We ran rev-vdW-DF2 on tetragonal SI2 [P42/mnm] and found that its orientationally averaged effective hole mass (harmonic average) is 0.668 m0, its C11 is 13.65 GPa, its C12 is 14.27 GPa, its C13 is 4.25 GPa and its C33 is 60.79 GPa.
When trigonal GeSc4Te7 [P-3m1] is calculated with PBE+D2, the orientationally averaged effective hole mass (harmonic average) is 0.389 m0.